Q: What does MACE-MPA-0 (machine-learned potential) give for AuGaTe$_{2}$ (space group #122) ([110] axis strained uniaxially by +1.2%)?
A: The lowest optical phonon at the zone centre (negative if imaginary) is 25.00 cm⁻¹.

Q: What does DFT-r2SCAN give for Ba4CaSe5 (space group I4/mmm)?
A: The lowest optical phonon at the zone centre (negative if imaginary) is 33.63 cm⁻¹, the mean electronic relative permittivity is 4.829, the long-wavelength refractive index (mean over directions) is 2.197 and the birefringence (extraordinary less ordinary index) is 0.002.

Task: estimate the DFT-PBEsol result for Mg2SeTe (space group I-42d).
Answer: lowest optical phonon at the zone centre (negative if imaginary) 58.58 cm⁻¹, mean lattice thermal conductivity at 300 K 7.242 W/(m K), lattice thermal conductivity across the c axis at 300 K 7.288 W/(m K), lattice thermal conductivity along the c axis at 300 K 7.151 W/(m K) and mean lattice thermal conductivity at 300 K with a single isotope of each element 7.480 W/(m K)

Task: estimate the DFT-PBEsol result for NaInI$_{4}$ (space group #82) (remark: doubtful: it relaxed to a cell whose proportions differ from the given one's by over 8%).
Answer: lowest optical phonon at the zone centre (negative if imaginary) 20.45 cm⁻¹, mean electronic relative permittivity 3.554 and long-wavelength refractive index (mean over directions) 1.885

Q: What does PET-OMat-S (machine-learned potential) give for Zr2CrFe3 (space group R-3m) (remark: not the ground state)?
A: The lowest optical phonon at the zone centre (negative if imaginary) is 136.5 cm⁻¹.

Q: What does DFT-HSE06 give for Mg$_{2}$Zn$_{3}$S$_{4}$Te (space group #160) (-0.75% equibiaxial strain in (0001))?
A: The lowest optical phonon at the zone centre (negative if imaginary) is 29.91 cm⁻¹.

Task: estimate the DFT-r2SCAN result for WMnNiAl (space group #216).
Answer: lowest optical phonon at the zone centre (negative if imaginary) 181.8 cm⁻¹

Task: estimate the SevenNet-0+D3(BJ) (machine-learned potential) result for Zn$_{2}$SiO$_{4}$ (space group #121).
Answer: lowest optical phonon at the zone centre (negative if imaginary) 136.9 cm⁻¹

Task: estimate the DFT-r2SCAN result for In$_{2}$AlBN$_{4}$ (space group #38).
Answer: lowest optical phonon at the zone centre (negative if imaginary) -410.1 cm⁻¹

Task: estimate the PET-OMat-S (machine-learned potential) result for HfAu$_{5}$ (space group #189).
Answer: lowest optical phonon at the zone centre (negative if imaginary) 45.91 cm⁻¹

Q: What does DFT-HSE06 give for PtAu$_{3}$ (space group #123)?
A: The lowest optical phonon at the zone centre (negative if imaginary) is 62.79 cm⁻¹.

Task: estimate the MACE-MPA-0 (machine-learned potential) result for Rb$_{3}$AgBr$_{2}$ (space group #139).
Answer: lowest optical phonon at the zone centre (negative if imaginary) 25.15 cm⁻¹